We ran PBEsol on HSE06 geometries on a Sc substitutional on Ga paired with a Li substitutional on Ga in gallium mononitride (charge -1, spin 1/2, about C1 symmetry, nucleus: Sc with 4 N at 1.99 to 2.11 Å, part of the defect, 4.65 Å from the atom with the most spin) (remark: transition-metal guests' couplings missed their lab check) and found that its isotropic ⁴⁵Sc hyperfine coupling constant A_iso is 1.03 MHz and its axial anisotropic part b of the scandium-45 hyperfine tensor (A∥ = a + 2b) is 1.63 MHz. When a Sc substitutional on Hf paired with a Nb substitutional on Hf in m-hafnium(IV) oxide (charge +1, spin 1/2, about C1 symmetry, nucleus: Sc with 7 O at 2.12 to 2.28 Å, part of the defect, 2.19 Å from the atom with the most spin) is calculated with HSE (remark: transition-metal guests' couplings missed their lab check), the isotropic ⁴⁵Sc hyperfine coupling constant A_iso is -12.1 MHz and the axial anisotropic part b of the scandium-45 hyperfine tensor (A∥ = a + 2b) is 0.47 MHz. When a Sc substitutional on Ti in anatase titanium(IV) oxide (space group I41/amd) (charge 0, spin 1/2, about C2v symmetry, nucleus: Sc with 6 O at 2.03 to 2.24 Å, part of the defect, 2.24 Å from the atom with the most spin) is calculated with HSE (remark: transition-metal guests' couplings missed their lab check; a lower, rearranged state exists), the isotropic ⁴⁵Sc hyperfine coupling constant A_iso is -9.73 MHz and the axial anisotropic part b of the scandium-45 hyperfine tensor (A∥ = a + 2b) is -0.26 MHz. When a Sc substitutional on Hf paired with a Sc substitutional on Hf in ordered Hf0.5Zr0.5O2 (space group Pc) (polar orthorhombic phase, Hf and Zr in alternate (001) planes, charge -1, spin 1/2, about C1 symmetry, nucleus: Sc with 7 O at 2.11 to 2.31 Å, part of the defect, 2.15 Å from the atom with the most spin) is calculated with PBEsol on HSE06 geometries (remark: transition-metal guests' couplings missed their lab check; this charge is never the stable one), the isotropic ⁴⁵Sc hyperfine coupling constant A_iso is -11.7 MHz and the axial anisotropic part b of the scandium-45 hyperfine tensor (A∥ = a + 2b) is -0.26 MHz.